- AlSrSi (space group P-6m2): DFT (PBEsol) PBEsol (∂P/∂T)_V at 300 K 2.13 MPa/K
- B2 CdHo: DFT (PBEsol) PBEsol (∂P/∂T)_V at 300 K 2.25 MPa/K, absolute value of the temperature derivative of pressure at constant volume and 300 K, calculated with PBEsol 2.25 MPa/K
- Ti2CH (space group R-3m): DFT (PBEsol) PBEsol (∂P/∂T)_V at 300 K 2.52 MPa/K
- GaZrScN (space group P63mc): DFT (PBEsol) PBEsol (∂P/∂T)_V at 300 K 3.03 MPa/K